Simulation summary

The (10-1) surface of K2MnCr2Se6 (C2/m) was studied in r2SCAN meta-GGA, where its surface energy σ equals 0.37 J/m². Within linear response in r²SCAN, the Sm-Pt-Ga compound SmPtGa (Pnma) is found to have a λe-ph of 0.58. Within r²SCAN+U, Fe2GeO5 (Pnnm) is found to have a density ρ of 4.28 g/cm^3 and a formation energy with respect to competing phases of 22 meV per atom. hexagonal Sm(OH)3 was studied in G0W0 from r²SCAN (remark: 4f levels left out), where its computed lowest direct QP bandgap (G0W0, before subtracting the exciton binding energy) equals 6.67 eV.